First-principles data

GGA-PBEsol predicts that ZnCdSi2As4 (I-4) has an elastic stiffness constant C13 of 55.23 GPa, an elastic stiffness constant C33 of 99.60 GPa, an elastic stiffness constant C44 of 49.95 GPa, a Voigt-Reuss-Hill Poisson ratio ν_VRH of 0.275, a vL (polycrystal) of 4.963 km s⁻¹ and a S-wave velocity of the polycrystalline material of 2.764 km s⁻¹.
r²SCAN predicts that cubic SnTi3C (Pm-3m, cubic) has a volume of 15.2 Å³ per atom.
GGA-PBEsol gives Bi2Te5 (Fdd2) (remark: doubtful) a one-third of the trace of the high-frequency dielectric tensor of 24.34 and a mean long-wavelength refractive index of 4.934.
HSE gives tetragonal Pb3PtBa (I4mm, tetragonal) a frequency of the lowest Γ-point optical mode (negative values denote imaginary frequencies) of 40.82 cm^-1.
r²SCAN predicts that rhombohedral Ga4InP3As2 (R3m, rhombohedral) (P = 1.5 GPa) has a volume of 21.9 Å³ per atom.
GGA-PBEsol predicts that cubic AgBa2As (Fm-3m, cubic) has an E_form of -0.72 eV/atom.
HISS predicts that SiGe (C2/m) has a calculated band gap of 1.33 eV. Measurements on Si0.5Ge0.5 (alloy, amorphous) find an optical gap of 1.43 eV (film, hydrogenated a-Si,Ge:H, about 50 at.% Ge, magnetron sputtered, Tauc plot).
DFT-LDA gives cubic calcium indate (CaIn2O4) (Fd-3m, cubic) a volume of 14.0 Å³ per atom.